Computed values

According to r2SCAN, an O atom (bonded to 2 In, 1 Ga and 1 Zn; 2.80 Å from the defect) at interstitial H (charge +1; as a hydroxyl; nearest metals Zn at 2.5 Å, Ga at 2.5 Å, In at 2.6 Å, Zn at 2.6 Å and In at 2.9 Å) in glassy InGaZnO4 (remark: not checked against measurements; a learned potential made the glass; includes a lasting rearrangement of the glass; without the cell's charged background, about 0.2 eV higher per unit of positive charge; with the core hole its sign may differ) has an O 1s binding energy shift in the initial-state approximation, relative to the O mean in the pristine film of 0.02 eV and a defect-induced initial-state shift in the O 1s binding energy of the same atom of 0.10 eV.